Within TASK, a neutral Ga-on-Sb antisite defect (Ga_Sb) (site 4 of 6) in monoclinic Al4GaInSb6 (Pm, #6) (48-atom cell) is found to have a computed largest spacing between adjacent energy levels near the Fermi level of 1.166 eV and a computed gap between the highest occupied and lowest unoccupied levels of 0.000 eV.
The (001) surface of LaCo4B4 (P42/n) (3.8 Å film) was studied in WC, where its workfunction equals 4.15 eV.
Sn substituting for Ga (Sn_Ga) in cubic GaCr4Nb (F-43m, #216) (1 in 4) was studied in optB88-vdW (remark: doubtful: it includes the strain energy of another functional's geometry), where its ΔE_sub equals 0.43 eV.
Within r2SCAN meta-GGA, a neutral Zr vacancy (V_Zr) in trigonal AlCuZr (P31m, #157) (27-atom cell) is found to have an electronic density of states near the Fermi level (within about 0.4 eV) of 0.543 states/eV per atom.